First-principles data

compound; space group; theory; theoretical VBM–CBM gap [eV]
triclinic In3LuO4F4; P1, No. 1; HSE06 hybrid DFT; 3.2